Calculated properties

WSi2 (space group I4/mmm), free-standing 1.14 nm thick (110) film, 5 atomic layers, with 5.6 H atoms/nm² adsorbed in an ordered layer on the top face, 300 K, current along [1-10] by PBEsol + non-self-consistent spin-orbit coupling on rescaled r2SCAN geometries (remark: not checked against measurements) → width-normalized ballistic conductance at ΔE_F = -0.2 eV 7.29 G₀/nm, width-normalized ballistic conductance at ΔE_F = -0.1 eV 6.50 G₀/nm, width-normalized ballistic conductance at ΔE_F = +0.1 eV 6.35 G₀/nm, width-normalized ballistic conductance at ΔE_F = +0.2 eV 6.01 G₀/nm
Ag (space group Fm-3m, No. 225), unsupported (111) film with a thickness of 0.71 nm, made, slab of 3 atomic layers, ordered N adlayer (6.9 atoms/nm²) on the top surface, 300 K, transport along [1-21] by PBEsol on rescaled r2SCAN geometries (remark: not checked against measurements) → width-normalized ballistic conductance 4.94 G₀/nm, ballistic Landauer conductance per cross-sectional area G/A 0.546 ×10¹⁵ S/m², bulk-normalized ballistic conductance per area 0.616, ratio of electrical conductivity to that of the bulk for a common constant relaxation time 0.286, G_bal/G_bal,clean along the same crystal direction 0.598
WC (space group P-6m2, No. 187), unsupported (0001) film with a thickness of 1.28 nm, made, 9-atomic-layer slab, W termination on both surfaces, ordered F overlayer adsorbed on the upper one at a coverage of 6.8 atoms/nm², 300 K, current ∥ [11-20] by RPBE on rescaled r2SCAN geometries (remark: not checked against measurements) → width-normalized ballistic conductance 5.71 G₀/nm, ballistic Landauer conductance per cross-sectional area G/A 0.344 ×10¹⁵ S/m², bulk-normalized ballistic conductance per area 1.25, ratio of electrical conductivity to that of the bulk for a common constant relaxation time 1.09, G_bal/G_bal,clean along the same crystal direction 0.858
Al3Sc (space group Pm-3m), free-standing 1.3 nm thick (110) film, 9 atomic layers, both faces Al-terminated, with 4.2 Cl atoms/nm² adsorbed in an ordered layer on the top face, 300 K, current along [001] by PBEsol on rescaled r2SCAN geometries (remark: not checked against measurements) → width-normalized ballistic conductance at ΔE_F = -0.2 eV 9.48 G₀/nm, width-normalized ballistic conductance at ΔE_F = -0.1 eV 10.0 G₀/nm, width-normalized ballistic conductance at ΔE_F = +0.1 eV 8.72 G₀/nm, width-normalized ballistic conductance at ΔE_F = +0.2 eV 8.57 G₀/nm
Ru (space group P6_3/mmc, No. 194), unsupported (0001) film with a thickness of 2.99 nm, made, slab of 14 atomic layers, ordered H adlayer (7.9 atoms/nm²) on the top surface, 300 K, transport along [1-100] by RPBE on rescaled r2SCAN geometries (remark: not checked against measurements) → width-normalized ballistic conductance at ΔE_F = -0.2 eV 50.6 G₀/nm, width-normalized ballistic conductance at ΔE_F = -0.1 eV 52.0 G₀/nm, width-normalized ballistic conductance at ΔE_F = +0.1 eV 54.6 G₀/nm, width-normalized ballistic conductance at ΔE_F = +0.2 eV 54.6 G₀/nm
Co (space group P6_3/mmc, No. 194), unsupported (0001) film with a thickness of 1.19 nm, made, slab of 6 atomic layers, ordered Cl adlayer (9.6 atoms/nm²) on the top surface, 300 K, transport along [1-100] by r2SCAN on rescaled PBEsol geometries (remark: not checked against measurements; the adsorbed atoms are so close that they probably repel and overlap) → width-normalized ballistic conductance 15.7 G₀/nm, ballistic Landauer conductance per cross-sectional area G/A 1.01 ×10¹⁵ S/m², bulk-normalized ballistic conductance per area 0.983, ratio of electrical conductivity to that of the bulk for a common constant relaxation time 1.01, majority-spin ballistic conductance fraction G_maj/(G_maj + G_min) 54 %
Ta2N (space group P-3m1, No. 164), unsupported (0001) film with a thickness of 3.92 nm, made, [11-20] transport at 300 K, 24 atomic layers, two Ta-terminated surfaces with an as-cut outer Ta–N interlayer distance of 1.26 Å by r2SCAN (remark: not checked against measurements) → width-normalized ballistic conductance 26.8 G₀/nm, ballistic Landauer conductance per cross-sectional area G/A 0.530 ×10¹⁵ S/m², bulk-normalized ballistic conductance per area 0.753, ratio of electrical conductivity to that of the bulk for a common constant relaxation time 0.588
AuAl2 (space group Fm-3m, No. 225), unsupported (110) film with a thickness of 2.97 nm, made, 14 atomic layers thick, [1-10] transport direction, T = 300 K by r2SCAN (remark: not checked against measurements) → width-normalized ballistic conductance at ΔE_F = -0.2 eV 25.2 G₀/nm, width-normalized ballistic conductance at ΔE_F = -0.1 eV 24.9 G₀/nm, width-normalized ballistic conductance at ΔE_F = +0.1 eV 24.2 G₀/nm, width-normalized ballistic conductance at ΔE_F = +0.2 eV 22.5 G₀/nm